- gaseous Sc(NH2)(NEtMe)2, name: amidobis(ethylmethylamido)scandium: ωB97X-D3(BJ) center-to-ligand d<sub>min</sub>(Sc–N) 1.994 angstrom, maximum Sc–N distance (central atom to ligand) 2.012 angstrom, smallest angle subtended at scandium by two bonded nitrogen atoms 117 deg, largest N–Sc–N bond angle 123 deg